First-principles data

## Ga₂Co₂Mg in P4/m, tetragonal
r²SCAN results
formation energy relative to the convex hull: 75 meV/atom
atomization energy per atom: 3.49 eV atom⁻¹
theoretical density: 6.93 g/cm^3

## Sn₂Ni₆B in Fm3̄m, cubic
r²SCAN results
average Bader volume per Ni atom: 11.5 Å³
average Bader volume per Sn atom: 15.8 Å³
average Bader volume per B atom: 6.8 Å³